{"formula": "amorphous InGaZnO4 of low density (4.75 g/cm³)", "case": "O atom (bonded to 2 Ga and 1 Zn; 3.09 Å from the defect) at interstitial H (charge -1; as H on metal; nearest metals In at 1.8 Å, Ga at 2.7 Å, Zn at 2.8 Å, Ga at 3.1 Å and In at 3.3 Å)", "xc": "LAK on r2SCAN geometries", "remark": "such values missed their lab check; a learned potential made the glass; usually not the lowest form at this charge", "quadrupole coupling C_Q of ¹⁷O [MHz]": 3.88}